Calculated properties

| crystal | space group | system | method | result |
|---|---|---|---|---|
| (100)-oriented CuY₂Mg₂ surface | No. 72 | d_slab = 12.7 Å | HSE06 | WF 2.8 eV |
| CrBaS₃ | No. 194 | - | PBEsol+SOC | N(E) within ~0.2 eV of EF 0.689 states/eV per atom; largest local magnetic moment (spin contribution) 1.781 Bohr magnetons; maximum absolute site-resolved orbital moment m_orb 0.030 Bohr magnetons |